According to rev-vdW-DF2 on r2SCAN+rVV10 geometries, single Re atom on freestanding 1T-HfS<sub>2</sub> monolayer with two S vacancies at nearest sites on opposite faces (remark: not checked against measurements; leaving the opening costs more) has an energy barrier for passing through the monolayer from the landing site of 1.00 eV. According to PBE0-D3(BJ), the gas-phase reaction Sn(NEt2)4 + HF → SnF(NEt2)3 + HNEt2 has an absolute wavenumber of the transition state's imaginary normal mode of 216 cm-1, a length of the F-H bond being cleaved at the first-order saddle point of 1.158 angstrom, a length of the Sn-N bond being cleaved at the first-order saddle point of 2.157 angstrom, a N···H separation in the TS structure for the nascent bond of 1.244 angstrom and a Sn···F separation in the TS structure for the nascent bond of 2.741 angstrom. At the PBE0-D3(BJ)/SMD//B3LYP-D4 level, the aqueous cleavage of the Ti-N bond of Ti(OOH)(OH)2-NHTi(OH)3 (a cluster model of titanium nitride in peroxide) by F⁻ (plus 3 explicit H2O, etchant conc. 1 M, route beginning with attachment of the incoming group to the metal) (remark: this method missed its lab check; the metal has fewer neighbors than in many solids, so may react far more easily than its film; the metal may hold too few waters; ωB97M-V's barriers on metals are below measured ones; forms with a further bridge, which can be much lower, were left out) shows a Gibbs energy of activation at 25 °C taken as the largest increase from the reactants or any preceding minimum of 36.5 kJ mol⁻¹ and a log10(k<sub>Eyring</sub>/s⁻¹) per bond at 25 °C with 1 mol/L etchant of 6.4. At the DD-RSH-CAM level, substitutional iron on the barium site in rhombohedral BTO (remark: this method missed its lab check on levels) shows a zero-phonon transition energy for hole capture by the q = 0 defect of 2.87 eV, a relaxation energy E<sub>rel</sub> (hole capture, initial charge 0) of 1.12 eV, an average phonon energy ⟨ħω⟩ for hole trapping at a defect of charge 0 of 65 meV, a HR factor S, lower limit (h⁺ capture, charge state 0) of 17.2, a classical barrier for nonradiative hole capture in charge state 0 of 0.69 eV and an E<sub>em</sub> (radiative h⁺ capture, initial charge 0) of 1.75 eV.